According to r2SCAN, a nanosheet of Al5InTe3Se3 (+2% biaxial strain in its plane) has a harmonic average of the effective mass of holes over crystal directions of 2.304 m₀, an energy relative to the unstrained structure of 6.931 meV/atom and a mean in-plane 2D stress (positive = tensile) of 1.581 N/m. According to PBEsol, BaSrHf2O6 [No. 123] (+2% biaxial strain in the (001) plane, other dimensions held) (remark: doubtful) has a harmonic average of the effective mass of holes over crystal directions of 1.285 m₀. According to optB86b-vdW, WMoS2Se2 [P3m1] has a harmonic average of the effective mass of holes over crystal directions of 0.809 m₀. At the PBE+D3(BJ) level, Hf2ZrSSe5 [No. 156] (remark: doubtful: the gap is so narrow that the bands may be inverted) shows a harmonic average of the effective mass of holes over crystal directions of 0.248 m₀. At the GFN1-xTB (tight binding) level, rutile TiO2 (+1.5% biaxial strain in the (001) plane) shows a harmonic average of the effective mass of holes over crystal directions of 0.892 m₀, an energy relative to the unstrained structure of 2.902 meV/atom and an avg. in-plane stress (+ = tension) of 3.235 GPa. Measurements on unstrained TiO2 (anatase, I41/amd) find a hole mass of 0.8 m_e. According to r2SCAN+D3(BJ), In2Ga2SSe3 [P3m1] (+2% biaxial strain in the (0001) plane, other dimensions held) has a harmonic average of the effective mass of holes over crystal directions of 0.441 m₀, an energy relative to the unstrained structure of 6.883 meV/atom and an avg. in-plane stress (+ = tension) of 2.046 GPa. At the r2SCAN level, Ga2Al2SbPAs2 [No. 39] (-1.5% biaxial strain in the (010) plane) shows a harmonic average of the effective mass of holes over crystal directions of 0.206 m₀, an energy relative to the unstrained structure of 5.352 meV/atom and an avg. in-plane stress (+ = tension) of -2.421 GPa. At the PBEsol level, HfZr2TiO8 [I-4] shows a harmonic average of the effective mass of holes over crystal directions of 1.562 m₀. According to PBE, LaLuAl2O6 [No. 164] (+2.25% biaxial strain in the (11-20) plane, other dimensions held) has a harmonic average of the effective mass of holes over crystal directions of 1.886 m₀, an energy relative to the unstrained structure of 13.58 meV/atom and an avg. in-plane stress (+ = tension) of 7.480 GPa. According to mBJ, Ti4Pt3NiGe4 [No. 160] (+1.5% biaxial strain in the (0001) plane) has a harmonic average of the effective mass of holes over crystal directions of 0.746 m₀. At the PBEsol level, MgLa2O4 [No. 139] shows a harmonic average of the effective mass of holes over crystal directions of 1.731 m₀. At the PBE level, a nanosheet of WMoO6 (+1% uniaxial strain in its plane, at right angles to a shortest lattice vector) shows a harmonic average of the effective mass of holes over crystal directions of 1.264 m₀, an energy relative to the unstrained structure of 0.497 meV/atom and a 2D uniaxial stress σ (positive in tension) of 1.178 N/m. At the MS2 level, Ge3Si3N8 [No. 174] (+1.5% biaxial strain in the (0001) plane, other dimensions held) (remark: doubtful) shows a harmonic average of the effective mass of holes over crystal directions of 2.984 m₀. At the LDA level, Mg2GaAl3O8 [No. 12] (-0.8% biaxial strain in the (100) plane) (remark: doubtful) shows a harmonic average of the effective mass of holes over crystal directions of 1.712 m₀. At the PBEsol level, NaLaZr2O6 [No. 121] shows a harmonic average of the effective mass of holes over crystal directions of 1.201 m₀. According to PBEsol, In2BiSe4 [No. 126] has a harmonic average of the effective mass of holes over crystal directions of 0.650 m₀. At the PBEsol level, In3GaAl2N6 [No. 8] (+2.4% biaxial strain in the (001) plane, other dimensions held) shows a harmonic average of the effective mass of holes over crystal directions of 0.317 m₀, an energy relative to the unstrained structure of 15.82 meV/atom and an avg. in-plane stress (+ = tension) of 7.908 GPa. According to PBEsol, brannerite-type ZnV2O6 (-2.4% uniaxial strain along [010]) (remark: doubtful: the cell isn't fully relaxed) has a harmonic average of the effective mass of holes over crystal directions of 1.248 m₀, an energy relative to the unstrained structure of 2.881 meV/atom and a uniaxial tensile stress (negative in compression) of -3.495 GPa. At the PBE level, Pb2SnTi3O9 [No. 123] shows a harmonic average of the effective mass of holes over crystal directions of 0.452 m₀. At the PBEsol level, a nanosheet of CsF (on the lattice of TlF) (remark: doubtful) shows a harmonic average of the effective mass of holes over crystal directions of 3.348 m₀. According to rSCAN, Mg3Zn2Cd3Te8 [No. 6] has a harmonic average of the effective mass of holes over crystal directions of 0.342 m₀. At the mBJ level, LaPbAlTiO6 [No. 131] (-3% biaxial strain in the (001) plane, other dimensions held) (remark: doubtful) shows a harmonic average of the effective mass of holes over crystal directions of 0.813 m₀. At the PBEsol level, Cu2InAlSe4 [No. 82] (-1.5% uniaxial strain along [100]) (remark: doubtful: the gap is so narrow that the bands may be inverted) shows a harmonic average of the effective mass of holes over crystal directions of 0.109 m₀. According to revPBE, Al4P3As [No. 8] (-3.6% uniaxial strain along [010]) has a harmonic average of the effective mass of holes over crystal directions of 0.329 m₀.